{"compound": "NiYC", "space_group": "P42/mmc", "method": "r²SCAN", "formation energy from the elements [eV/atom]": -0.47}
{"compound": "Pa2CaAs4", "space_group": "Cc", "system": "spin-restricted", "method": "r²SCAN", "formation energy from the elements [eV/atom]": -1.22}
{"compound": "LiV2O5", "space_group": "P21/m", "method": "r2SCAN+U", "formation energy from the elements [eV/atom]": -2.42}
{"compound": "LuAlO3", "space_group": "C2/c", "method": "HSE", "formation energy from the elements [eV/atom]": -3.39}